Calculated properties

Task: estimate the r2SCAN result for CaGa2SiAs4 in I-42m.
Answer: ΔE$_f$ -0.44 eV/atom

Q: What does r2SCAN give for the scandium hafnium nitride Sc$_2$HfN$_3$ in P$\bar{3}$m1?
A: The ΔE$_f$ is -2.12 eV/atom.